Crystal	Space group	System	Functional	Remark	Result
FePt2	I4/mmm, no. 139	-	PBEsol+SOC	-	computed energy gap 0.00 eV
Pb6Sn6S8TeSe3	Cm, no. 8	-	LDA	doubtful: it includes the strain energy of another functional's geometry	heat of formation -0.49 eV atom⁻¹
Cs4BeAs2	R-3m, no. 166	-	r2SCAN	-	heat of formation -0.57 eV atom⁻¹
WAl	Fd-3m, no. 227	(001) slab, 10.9 Å thick layer	LDA	doubtful	mean density of states in a window of roughly ±0.2 eV centred on E_F 0.567 states/eV per atom